crystal & symmetry & functional & ρ [g cm⁻³] & energy relative to the most stable decomposition products [meV atom⁻¹] & measured \\
\hline
Mn3O4 & I41/amd & r2SCAN+U & 4.80 & -57 & density = 4.7 g/cm³ (hausmannite, printed as specific gravity) \\